DFT results

formula; space group; case; theory; cell volume per atom [Å^3/atom]
Ge5Sn; P2/m; -1.2% biaxial strain in the (001) plane; SevenNet-l3i5 (machine-learned potential); 25.2